{"formula": "wurtzite gallium nitride", "sg": "P63mc", "case": "F_i–Ca_Ga center, charge -1, spin 1/2, about C1 symmetry, nucleus: Ga with 4 N at 1.95 to 2.04 Å and 1 F at 2.00 Å, 2.04 Å from the atom with the most spin", "xc": "PBEsol on HSE06 geometries", "remark": "the isotropic part lacks core polarization", "Fermi contact term for ⁶⁹Ga [MHz]": -47.4, "b(⁶⁹Ga) (axial hf term, A∥ = a + 2b) [MHz]": -1.20}